First-principles data

MnGeO (space group Imm2) was studied in r2SCAN, where its average QTAIM charge of Mn equals 1.37 e, its average QTAIM charge of Ge equals -0.02 e and its average QTAIM charge of O equals -1.34 e.
Ta4NiAl (space group P4/mcc, tetragonal) was studied in r2SCAN, where its average QTAIM charge of Ta equals 0.47 e and its average QTAIM charge of Ni equals -1.41 e.
CsSrMn2I8 (space group P-3, trigonal) was studied in r2SCAN+U+rVV10, where its average QTAIM charge of Cs equals 0.86 e, its average QTAIM charge of Sr equals 1.54 e, its average QTAIM charge of Mn equals 1.16 e and its average QTAIM charge of I equals -0.59 e.
Hf3Mn2Cu (space group P4/mmm, tetragonal) was studied in r2SCAN, where its average QTAIM charge of Hf equals 1.01 e, its average QTAIM charge of Mn equals -0.87 e and its average QTAIM charge of Cu equals -1.27 e.
Within r2SCAN, Y5O4F7 (space group Aea2) is found to have an average QTAIM charge of Y of 2.31 e, an average QTAIM charge of O of -1.43 e and an average QTAIM charge of F of -0.84 e.
Rb2GeB4O9 (space group P21) was studied in r2SCAN, where its average QTAIM charge of Rb equals 0.90 e, its average QTAIM charge of Ge equals 2.52 e, its average QTAIM charge of B equals 2.42 e and its average QTAIM charge of O equals -1.56 e.
Within r2SCAN, IrCuIn4 (space group I4/mcm) is found to have an average QTAIM charge of Ir of -1.31 e, an average QTAIM charge of Cu of -0.06 e and an average QTAIM charge of In of 0.34 e.
Within r2SCAN, PdAu3Sn4 (space group P2/c, monoclinic) is found to have an average QTAIM charge of Pd of -0.61 e, an average QTAIM charge of Au of -0.73 e and an average QTAIM charge of Sn of 0.70 e.